compound	case	method	remark	d$_{avg}$ of the bonds involved in the stretching mode [Å]	bond-parallel Cartesian force constant k$_∥$ between the two bonded atoms [eV/Å²]	proportion of the band due to the named motion [%]
(101) surface of α-cristobalite SiO$_2$ with 4.9 Q³ silanols/nm²	band of the B-O stretch of OH bonded to B (mixed with the B-O stretch of O bonded to B and Si; one mode per cell) at the reacting site after the step B-O-H* + Hf(NMe2)4 → B-O-Hf(NMe2)3* + HNMe2 (earlier: BCl3 binds at O-H and loses Cl as HCl, then H2O replaces the grafted group's Cl with OH, releasing HCl (twice)), simulation cell of 1.6 nm²	r2SCAN+rVV10	the product may have lower forms	1.384	25.9	50